amorphous SiO2 with 4.1 OH per nm², reaction [CH3O3S]* + Ru(tmm)(CO)3 → [CH3O3S]Ru(tmm)(CO)2* + CO (Ru(tmm)(CO)3 = tricarbonyl(trimethylenemethane)ruthenium) at a full inhibitor layer of methanesulfonic acid (bound by MeSO3H + OH* → CH3SO3* + H2O; 3.4 per nm²), 1.45 nm² cell, gas at 10 Pa
functional: transition-state theory on ωB97M-V//r²SCAN+rVV10
remark: not checked against measurements; from a constrained structure, not a true saddle; one patch of a glass that a learned potential made; the slab has a lower form; with estimated vibrations
Arrhenius parameter Ea for the rate constant from the adsorbed state at 250 °C: 2.26 eV
log10 k_fwd (k_fwd in s⁻¹, adsorbed reactant) at 250 °C: -9.8
base-10 logarithm of the reverse rate coefficient in s⁻¹ at 250 °C: 7.5
log10 of the fraction of impinging molecules that react at 250 °C: -21.5